Formula; Space group; Theory; Remark; Debye temperature derived from elastic moduli [K]; observed
orthorhombic Al3P2N; No. 44; PET-MAD-S 1.6 (machine-learned potential); -; 652.8; -
HfZrCN; P4/mmm; PBEsol; -; 625.1; -
hcp Cd; No. 194; PBEsol; doubtful: the k-mesh, or the interpolation on it, may be too coarse; 129.3; Debye temperature = 172 K (298 K, calorimetric, fitted to room-temperature data)
rock salt LuS; -; PBE; -; 279.6; -
AgCuSn2; P-3m1; r2SCAN; -; 231.1; -
CdCS3; R-3c; PBEsol; -; 277.9; -
trigonal ScGaAlN3; No. 156; LDA; -; 867.5; -
trigonal PdNiSn2; No. 164; r2SCAN; -; 276.5; -